Simulation summary

Ca2SnGeO6 (I4/m) (on the lattice of Ca2TiGeO6) was studied in TASK, where its median of the optical transition energies equals 12.16 eV. Within r2SCAN, TiSeS4 (P2/m) (-2.4% biaxial strain in the (100) plane) is found to have a median of the optical transition energies of 2.460 eV. Within G0W0+BSE, Mg2Ti2Ir2InAl (P-4m2) (+1% biaxial strain in the (001) plane, other dimensions held) is found to have a median of the optical transition energies of 2.594 eV. Within r2SCAN, Ba2La2O5 (P21/c) is found to have a median of the optical transition energies of 8.545 eV. Pb2Hf2ZrO8 (C2/m) (at 20 GPa) was studied in MGGAC, where its median of the optical transition energies equals 8.088 eV. Pb5ZnS3Te3 (P3m1) (on the lattice of Pb5CdS3Te3) was studied in r2SCAN, where its median of the optical transition energies equals 2.859 eV. Li4SnSiS6 (P1) (+4.5% uniaxial strain along [100]) was studied in r2SCAN, where its median of the optical transition energies equals 6.953 eV, its strain energy E_s equals 6.421 meV/atom and its longitudinal stress in uniaxial tension (+) or compression (−) equals 2.370 GPa. Within r2SCAN+D3(BJ), C6H4N2O4 (P21/c) is found to have a median of the optical transition energies of 5.754 eV. lutetium sulfide (R-3m) (on the lattice of Sc2S3) was studied in rev-vdW-DF2, where its median of the optical transition energies equals 5.020 eV. Within DD-PBE0, carbon dioxide (R-3m) (at 0.5 GPa) (remark: doubtful: the result may have an error that comes from the set-up or the analysis) is found to have a median of the optical transition energies of 16.52 eV. Ca5Bi2O2 (P4/mmm) (+2.4% biaxial strain in the (001) plane) was studied in G0W0+BSE, where its median of the optical transition energies equals 4.443 eV. Within Hartree-Fock, H4GeNCl3 (R3) is found to have a median of the optical transition energies of 15.61 eV. Cs2AgRhF6 (Fm-3m) was studied in PBEsol, where its median of the optical transition energies equals 7.676 eV, its Poisson's ratio ν_H in the Hill approximation equals 0.362, its polycrystalline P-wave velocity equals 3.595 km s⁻¹, its polycrystalline shear wave velocity equals 1.673 km s⁻¹ and its Debye temperature from elastic constants equals 218.2 K. Within PBEsol, Li2CuSbS4 (Pc) (+1% biaxial strain in the (001) plane) is found to have a median of the optical transition energies of 4.037 eV, a strain energy E_s of 0.747 meV/atom and a mean in-plane normal stress in the tension-positive convention of 0.657 GPa. LaY5Sc2O12 (P1) (at 3 GPa) was studied in r2SCAN, where its median of the optical transition energies equals 9.273 eV. Within TM, Ga2AlB2N5 (Imm2) (+5.4% shear strain between [010] and [001]) is found to have a median of the optical transition energies of 8.909 eV.